DFT results

According to DFT-r2SCAN, Nb<sub>3</sub>HfO<sub>8</sub> (Immm) ((001) plane strained biaxially by -2.4%, remaining dimensions unchanged) has a mean distance to the nearest neighbour of 1.983 Å, a shortest distance from Nb to its first shell of neighbours of 1.944 Å and a longest distance from Nb to its first shell of neighbours of 2.128 Å.

At the DFT-PBEsol level, ordered Zr<sub>0.25</sub>Ti<sub>0.75</sub>Si (Pm) ((001) plane strained biaxially by +1.5%, remaining dimensions unchanged) shows a mean distance to the nearest neighbour of 2.526 Å, a shortest distance from Si to its first shell of neighbours of 2.428 Å and a longest distance from Si to its first shell of neighbours of 2.865 Å.

At the DFT-PBEsol level, CoCd<sub>2</sub>MgO<sub>4</sub> (Cm) (uniaxial ε_[001] = -4.5%, ε<sub>⊥</sub> = 0) shows a mean distance to the nearest neighbour of 1.992 Å, a shortest distance from Cd to its first shell of neighbours of 2.120 Å and a longest distance from Cd to its first shell of neighbours of 2.217 Å.

At the DFT-PBE level, CrTiSr<sub>2</sub>O<sub>6</sub> (P4/mmm) ((001) plane strained biaxially by -2.25%, remaining dimensions unchanged) shows a mean distance to the nearest neighbour of 2.063 Å, a shortest distance from Cr to its first shell of neighbours of 1.901 Å and a longest distance from Cr to its first shell of neighbours of 1.924 Å.

According to DFT-PBE, Zn<sub>2</sub>Ni<sub>5</sub>Fe<sub>3</sub> (P4/mmm) (shear strain of +4.5% between the [100] and [001] directions) has a mean distance to the nearest neighbour of 2.477 Å, a shortest distance from Zn to its first shell of neighbours of 2.508 Å and a longest distance from Zn to its first shell of neighbours of 2.599 Å.

At the DFT-PBE level, ordered SnS<sub>1.75</sub>Se<sub>0.25</sub> (R3m) (uniaxial ε_[0001] = +2%, ε<sub>⊥</sub> = 0) shows a mean distance to the nearest neighbour of 2.622 Å, a shortest distance from S to its first shell of neighbours of 2.609 Å and a longest distance from S to its first shell of neighbours of 2.623 Å.

According to DFT-PBEsol, HgZnSe2 (P3m1) (+4.5% shear strain between [11-20] and [1-100]) has a mean distance to the nearest neighbour of 2.498 Å, a shortest distance from Se to its first shell of neighbours of 2.442 Å and a longest distance from Se to its first shell of neighbours of 2.630 Å.

At the DFT-PBEsol level, ZnCd<sub>3</sub>SSe<sub>3</sub> (Cm) ((001) plane strained biaxially by +3%, remaining dimensions unchanged) shows a mean distance to the nearest neighbour of 2.559 Å, a shortest distance from Zn to its first shell of neighbours of 2.496 Å and a longest distance from Zn to its first shell of neighbours of 2.517 Å.

According to DFT-PBE, a 2D slab of GeBiSbTe4 (+3% uniaxial strain along a shortest lattice vector) has a mean distance to the nearest neighbour of 3.019 Å, a height between the outermost atoms of 10.85 Å, a shortest distance from Bi to its first shell of neighbours of 3.055 Å, a longest distance from Bi to its first shell of neighbours of 3.295 Å and a transverse strain in the plane of -0.649 %.

At the DFT-PBEsol level, ordered Hg<sub>0.25</sub>Zn<sub>0.75</sub>S (P3m1) ((10-10) plane strained biaxially by +2%, remaining dimensions unchanged) shows a mean distance to the nearest neighbour of 2.378 Å, a shortest distance from Hg to its first shell of neighbours of 2.529 Å and a longest distance from Hg to its first shell of neighbours of 2.540 Å.

At the DFT-PBEsol level, FeNiTe2 (P-3m1) (-3.6% biaxial strain in the (11-20) plane, other dimensions held) shows a mean distance to the nearest neighbour of 2.501 Å, a shortest distance from Te to its first shell of neighbours of 2.497 Å and a longest distance from Te to its first shell of neighbours of 2.578 Å.

According to DFT-r2SCAN, silica (SiO<sub>2</sub>) (P6<sub>2</sub>22) ((11-20) plane strained biaxially by +2%, remaining dimensions unchanged) has a mean distance to the nearest neighbour of 1.624 Å, a shortest distance from Si to its first shell of neighbours of 1.621 Å and a longest distance from Si to its first shell of neighbours of 1.626 Å.

At the DFT-PBE level, a sheet of SnCd<sub>5</sub>O<sub>6</sub> shows a mean distance to the nearest neighbour of 2.199 Å, a height between the outermost atoms of 1.963 Å, a lattice constant a of 4.417 Å, a lattice constant b of 12.51 Å and a mean distance from the Cd site to its 4 nearest neighbours of 2.238 Å.

According to DFT-PBEsol, ZnCd<sub>6</sub>S<sub>7</sub> (Cm) (shear strain of +2.25% between the [100] and [010] directions) has a mean distance to the nearest neighbour of 2.466 Å, a shortest distance from Cd to its first shell of neighbours of 2.512 Å and a longest distance from Cd to its first shell of neighbours of 2.533 Å.

According to DFT-PBE, ordered W<sub>0.125</sub>Mo<sub>0.875</sub>N (P2/m) ((100) plane strained biaxially by +1%, remaining dimensions unchanged) has a mean distance to the nearest neighbour of 2.188 Å, a shortest distance from Mo to its first shell of neighbours of 2.181 Å and a longest distance from Mo to its first shell of neighbours of 2.208 Å.

At the DFT-PBEsol level, a sheet of SnHfSe<sub>4</sub> (in-plane ε<sub>xx</sub> = ε<sub>yy</sub> = +1%) shows a mean distance to the nearest neighbour of 2.683 Å, a height between the outermost atoms of 3.149 Å, a shortest distance from Hf to its first shell of neighbours of 2.669 Å and a longest distance from Hf to its first shell of neighbours of 2.693 Å.

At the DFT (LDA) level, CaPbZr2O6 (Pmm2) (remark: doubtful) shows a mean distance to the nearest neighbour of 2.093 Å and a lattice constant a of 4.024 Å.

At the DFT-PBEsol level, RuGe (Pm-3m) (cell parameters taken from RuSi) shows a mean distance to the nearest neighbour of 2.519 Å and a mean distance from the Ge site to its 8 nearest neighbours of 2.519 Å.

At the rev-vdW-DF2 level, WSbI (P-6m2) (cell parameters taken from WBiI) shows a mean distance to the nearest neighbour of 2.824 Å and a mean distance from the Sb site to its 3 nearest neighbours of 2.813 Å.

According to DFT-PBE, a sheet of HfWTe<sub>4</sub> (in-plane ε<sub>xx</sub> = ε<sub>yy</sub> = +0.5%) has a mean distance to the nearest neighbour of 2.794 Å, a height between the outermost atoms of 3.857 Å, a shortest distance from W to its first shell of neighbours of 2.775 Å and a longest distance from W to its first shell of neighbours of 2.794 Å.

At the DFT-PBEsol level, Al<sub>3</sub>As<sub>2</sub>Sb (I-4m2) (cell parameters taken from Ga<sub>3</sub>As<sub>2</sub>Sb) shows a mean distance to the nearest neighbour of 2.496 Å and a mean distance from the Al site to its 4 nearest neighbours of 2.520 Å.

At the DFT (LDA) level, In<sub>4</sub>TeSe<sub>2</sub>S (Fmm2) ((001) plane strained biaxially by -4.5%, remaining dimensions unchanged) shows a mean distance to the nearest neighbour of 2.709 Å, a shortest distance from Te to its first shell of neighbours of 2.769 Å and a longest distance from Te to its first shell of neighbours of 2.769 Å.

At the DFT-PBEsol level, NiBi (P6<sub>3</sub>/mmc) (cell parameters taken from BiPd) shows a mean distance to the nearest neighbour of 2.828 Å and a mean distance from the Ni site to its 8 nearest neighbours of 2.830 Å.

According to DFT-PBEsol, Co<sub>5</sub>Re<sub>3</sub> (Pmm2) ((010) plane strained biaxially by +2.4%, remaining dimensions unchanged) has a mean distance to the nearest neighbour of 2.536 Å, a shortest distance from Re to its first shell of neighbours of 2.532 Å and a longest distance from Re to its first shell of neighbours of 2.847 Å.